DFT results

r2SCAN+rVV10 predicts that Sc<sub>2</sub>S<sub>5</sub> (P-1, no. 2) has a density of 2.59 g/cm³, an energy above competing phases of 173 meV/atom and a cohesive energy of 4.81 eV/atom.
r2SCAN+rVV10 predicts that GaCO<sub>3</sub>F (Pna2<sub>1</sub>, no. 33) has a density of 3.36 g/cm³, an energy above competing phases of 16 meV/atom and a cohesive energy of 5.29 eV/atom.
r²SCAN gives Bi<sub>4</sub>Zn<sub>3</sub>Ba<sub>3</sub> (P6<sub>3</sub>/mmc, no. 194) (spin-paired calculation) a density of 6.33 g/cm³ and a cohesive energy of 2.58 eV/atom.
r2SCAN+rVV10 predicts that B<sub>8</sub>O<sub>3</sub>S<sub>6</sub> (P321, no. 150) has a density of 2.26 g/cm³, an energy above competing phases of 28 meV/atom and a cohesive energy of 5.63 eV/atom.